Computed values

- substitutional Al on the Ta site in amorphous Ni50Ta50, mean over sites: RPBE on r²SCAN geometries (remark: not checked against measurements; a learned potential made the glass; only 2 sites gave a value; sites were chosen for an easy hop of the host's atom) binding energy with an adjacent tantalum vacancy, positive when binding is favorable 0.02 eV, activation barrier for a jump into an adjacent vacant Ta site 0.29 eV